Computed values

When the O-S pair (O_C–S_C) in 4H-silicon carbide (4H polytype, +2 charge state, C1 symmetry) is calculated with RPBE at r2SCAN's lattice, the mean O–Si distance (defect O to 2 Si neighbours) is 1.764 Å.